We ran ωB97M-V/SMD//B3LYP-D4 on the aqueous cleavage of the Si-Si bond of SiF3-Si(SiH3)3 (a cluster model of silicon) by OH⁻ (3 further explicit waters, etchant at 1 mol/L, associative path) (remark: this method missed its lab check) and found that its Gibbs free energy of the reactant complex relative to the separated reactants at 25 °C is 40.6 kJ/mol, its ΔG(INT1, adduct) at 25 °C relative to separated reactants is -75.9 kJ/mol, its G_rel of the second TS (Si–Si bond rupture, 25 °C, zero at the isolated reactants) is -39.7 kJ/mol, its Gibbs free energy of the second intermediate (bond cleaved, new group on the central atom) relative to the separated reactants at 25 °C is -49.8 kJ/mol, its Gibbs free energy change ΔG from the free reactants to the 3rd intermediate (bond broken, central atom bearing a new group) at 25 °C is -36.2 kJ/mol and its TS4 Gibbs energy ΔG referenced to the separate reactants at 25 °C (transfer of hydrogen) is -30.1 kJ/mol.

We ran r²SCAN-D4/SMD//B3LYP-D4 on the aqueous cleavage of the Si-C bond of Si(OH)3-C≡CH (a cluster model of a low-k film, as made or after a plasma) by acid hydrolysis with H3O⁺ (explicit solvation by 3 further H2O, 1 mol dm⁻³ etchant, by an associative mechanism) (remark: this method missed its lab check; probably too high, as the hydronium must stay beside the bond) and found that its Gibbs free energy of the reactant complex relative to the separated reactants at 25 °C is 25.4 kJ/mol, its ΔG‡(TS1) vs. separated reactants (Si–O formation, 25 °C) is 78.9 kJ/mol, its Gibbs free energy of the intermediate (adduct) relative to the separated reactants at 25 °C is 72.7 kJ/mol, its G(TS2) − ΣG(isolated reactants) for Si–C breaking with 3 H transfers at 25 °C is 127.8 kJ/mol and its relative Gibbs energy of the post-reaction complex (25 °C, separated reactants as zero) is -27.2 kJ/mol.

When cleavage of the Si–C bond in SiF3-CH3, a molecular model of low-k organosilicate glass, by the F⁻ ion in water (no further explicit waters, etchant at 1 mol/L, associative path) is calculated with LC-ωPBE-D3(BJ)/SMD//B3LYP-D4 (remark: this method missed its lab check; with so few waters the separated reactants lie too high, so the etchant seems too reactive), the Gibbs free energy of the reactant complex relative to the separated reactants at 25 °C is 18.3 kJ/mol and the Gibbs free energy of the intermediate (adduct) relative to the separated reactants at 25 °C is -78.0 kJ/mol.

We ran LC-ωPBE-D3(BJ)/SMD//B3LYP-D4 on Si-N bond breaking in silicon nitride (modeled by the cluster Si(OH)3-N(SiH3)2) by H2O with assistance from F⁻ in aqueous solution (3 extra explicit H2O, [etchant] = 1 M, direct route, no adduct) (remark: this method missed its lab check) and found that its Gibbs free energy of the reactant complex relative to the separated reactants at 25 °C is 7.9 kJ/mol, its Gibbs energy at 25 °C of the activated complex (forming Si···O, breaking Si···N, transfer of H) minus that of the isolated reactants is 98.2 kJ/mol and its relative Gibbs energy of the post-reaction complex (25 °C, separated reactants as zero) is -18.7 kJ/mol.